Computed values

Compound	Space group	Case	Functional	Remark	⟨d⟩ from the doped site to its 6 NNs [angstrom]
SrBi$_2$O$_6$	#162	$\mathrm{Hf_{Bi}}$ center, sublattice concentration 1/6	DFT-r2SCAN	doubtful	2.091